Calculated properties

When CrTaC2 (P4/mmm) is calculated with v2-sregTM, the average DOS within approximately ±0.2 eV of the Fermi level is 0.389 states/eV per atom, the average v_F is 4.043 10⁵ m/s, the spin polarisation near the Fermi level is 41.45 % and the highest spin moment of any atom is 2.291 μ_B. When Pb substituting for Bi in BaPd4BiP2 (P4/mmm) (1 in 4) is calculated with r²SCAN+SOC (remark: doubtful: it includes the strain energy of another functional's geometry), the ΔE_sub is -0.18 eV. When a (100) slab of ThRh2B2C (I4/mmm, No. 139) (thickness t = 7.7 Å) is calculated with HSE, the WF is 4.10 eV. We ran HSE on Rh2Pt3 (I4/mmm, No. 139) and found that its theoretical electronic band gap is 0.00 eV. We ran r²SCAN+D3(BJ) on Va_{Se} (q = 0) (site 5 of 5) in Hf3Sn2Se5Te5 (P1, No. 1) (30-atom supercell, referenced to the pure elements) and found that its ΔE_f is 3.62 eV. When Va_{Pt} (q = 0) (next to 3 Au, 6 Cu and 3 Pt) in Pt3Au2Cu4 (C2/m, No. 12) (calculated in a cell of 36 atoms) is calculated with HSE, the average DOS within approximately ±0.4 eV of the Fermi level is 0.263 states/eV per atom. When Pt8Au (I4/mmm) is calculated with r²SCAN, the average DOS within approximately ±0.4 eV of the Fermi level is 1.415 states/eV per atom. We ran GGA-PBEsol on the (100) surface of Eu2CN2Cl2 (C2/m) (9.4 Å film) and found that its nearest-neighbor distance averaged over all atoms is 2.005 Å, its slab thickness between the outermost nuclei is 7.389 Å and its shortest interatomic distance d_min is 1.235 Å. When Zn_{Ru} in Ba2LaRuO6 (R-3, No. 148) (1-in-4 replacement) is calculated with r²SCAN+rVV10 (remark: not the ground state), the highest spin moment of any atom is 1.616 μ_B. When a (100)-oriented film of LaNiCuSi2 (roughly 8 angstroms thick, using the ordered phase's crystallographic axes) is calculated with GGA-PBEsol, the WF is 3.91 eV. We ran GAM on a neutral Rh vacancy (site 1 of 4) in MnFe2Rh9 (P4/mmm) (48-atom cell, from the pure elements) (remark: not the ground state; doubtful: it includes the strain energy of another functional's geometry) and found that its ΔE_f is 2.33 eV. We ran OFR2 on SrNi2Ga2 (P4/nmm) (remark: doubtful: it includes the strain energy of another functional's geometry) and found that its formation energy per atom is -0.40 eV per atom.